Computed values

O-vacancy defect near the interface of an amorphous Hf0.5Zr0.5O2 film on amorphous SiO2, at a depth of 0.3 Å in amorphous Hf0.5Zr0.5O2 from interface 1, with 1 Si and 1 Zr nearest neighbors
functional: DFT (r2SCAN)
remark: one site in one model; a lower structure may be missing; the same calculation in HSE06 missed its lab check
transition level above valence band of amorphous Hf0.5Zr0.5O2 (+2/0): 2.49 eV